Simulation summary

Q: What does optB86b-vdW on r2SCAN geometries give for Co impurity in tetragonal WSi₂ (I4/mmm, tetragonal) (Δμ_i ≤ 0 and vacancy E_f ≥ 0 as the only bounds on the rich limits, no limits from other compounds) (remark: not checked against measurements; may not be converged with the cell's size; the lone guest isn't fully relaxed; this route is in doubt)?
A: The equilibrium activation energy of diffusion as an interstitial, from its most stable site (W-rich) is 4.21 eV and the equilibrium activation energy of diffusion as an interstitial, from its most stable site (Si-rich) is 5.01 eV.

Task: estimate the optB86b-vdW on r2SCAN geometries result for dissolved Ag in TaN (P-6m2) (rich limits set by the pure elements or spontaneous vacancies, ignoring other compounds) (remark: not checked against measurements; a lower, disordered structure isn't counted; this route is in doubt).
Answer: equilibrium activation energy of diffusion as an interstitial, from its most stable site (Ta-rich) 10.73 eV and equilibrium activation energy of diffusion as an interstitial, from its most stable site (N-rich) 13.40 eV

Q: What does r2SCAN give for Cu impurity in cubic Ta (Im-3m, cubic) (remark: this method missed its lab check)?
A: The equilibrium activation energy of diffusion as an interstitial, from its most stable site is 2.79 eV.

Task: estimate the r2SCAN result for Zn impurity in cubic WN (Pm-3m, cubic) (Δμ_i ≤ 0 and vacancy E_f ≥ 0 as the only bounds on the rich limits, no limits from other compounds) (remark: not checked against measurements).
Answer: equilibrium activation energy of diffusion as an interstitial, from its most stable site (W-rich) 5.31 eV and equilibrium activation energy of diffusion as an interstitial, from its most stable site (N-rich) 5.31 eV

Task: estimate the r2SCAN result for Ti impurity in cubic HfN (Fm-3m, cubic) (Δμ_i ≤ 0 and vacancy E_f ≥ 0 as the only bounds on the rich limits, no limits from other compounds) (remark: not checked against measurements).
Answer: equilibrium activation energy of diffusion as an interstitial, from its most stable site (Hf-rich) 10.53 eV and equilibrium activation energy of diffusion as an interstitial, from its most stable site (N-rich) 11.42 eV

Q: What does RPBE on r2SCAN geometries give for Co impurity in hexagonal TaSi₂ (P6₂22, hexagonal) (Δμ_i ≤ 0 and vacancy E_f ≥ 0 as the only bounds on the rich limits, no limits from other compounds) (remark: not checked against measurements)?
A: The equilibrium activation energy of diffusion as an interstitial, from its most stable site (Ta-rich) is 3.50 eV and the equilibrium activation energy of diffusion as an interstitial, from its most stable site (Si-rich) is 3.11 eV.

Task: estimate the PBEsol on r2SCAN geometries result for dissolved Mn in TiN (Fm-3m) (rich limits set by the pure elements or spontaneous vacancies, ignoring other compounds) (remark: not checked against measurements).
Answer: equilibrium activation energy of diffusion as an interstitial, from its most stable site (Ti-rich) 4.86 eV and equilibrium activation energy of diffusion as an interstitial, from its most stable site (N-rich) 7.40 eV

Q: What does r2SCAN give for Cu impurity in tetragonal IrO₂ (P4₂/mnm, tetragonal) (Δμ_i ≤ 0 and vacancy E_f ≥ 0 as the only bounds on the rich limits, no limits from other compounds) (remark: not checked against measurements; a structure wasn't relaxed in its final electronic state; this route is in doubt)?
A: The equilibrium activation energy of diffusion as an interstitial, from its most stable site (Ir-rich) is 1.91 eV and the equilibrium activation energy of diffusion as an interstitial, from its most stable site (O-rich) is 4.76 eV.